First-principles data

According to r²SCAN molecular dynamics, the recoil ejection of H from the surface of hydroxylated β-Ga2O3(010), with 5.8 terminal OH and 5.8 bridging OH per nm² (kick along the outward normal to the H atom, which has 1 H-O bond to the surface and is outermost, 1.37 nm² cell at 0 K, one trajectory after a recoil of 5.703 eV) has a vertical rise Δz of H at 1.79 fs of 0.53 Å, a vertical rise Δz of H at 4.55 fs of 1.04 Å, a vertical rise Δz of H at 9.21 fs of 1.54 Å, a vertical rise Δz of H at 15.95 fs of 2.05 Å and a vertical rise Δz of H at 23.96 fs of 2.56 Å. At the r²SCAN molecular dynamics level, the recoil ejection of H from the surface of initially bare Ge(100), with buckled dimers (p(2×2)), then modified (added HF: 1.6 per nm²) (kick along the outward normal to the H atom, which has 1 H-Ge bond to the surface and lies 0.15 Å below the highest atom, 1.28 nm² cell at 0 K, one trajectory after a recoil of 3.278 eV) shows a vertical rise Δz of H at 2.28 fs of 0.53 Å, a vertical rise Δz of H at 5.35 fs of 1.05 Å, a vertical rise Δz of H at 9.99 fs of 1.56 Å and a vertical rise Δz of H at 16.62 fs of 2.05 Å. According to r²SCAN molecular dynamics, the recoil ejection of H from the surface of 2×1-reconstructed Si0.5Ge0.5(100) with one H on each dimer atom, modified by adding O at 13.1 per nm² (6.822 eV primary knock-on atom H in the topmost position, 1 H–O bond to the slab, directed along the normal toward vacuum, 1.22 nm² cell, 0 K, one simulation) has a vertical rise Δz of H at 1.53 fs of 0.54 Å, a vertical rise Δz of H at 3.34 fs of 1.04 Å, a vertical rise Δz of H at 6.22 fs of 1.52 Å and a vertical rise Δz of H at 12.96 fs of 2.01 Å.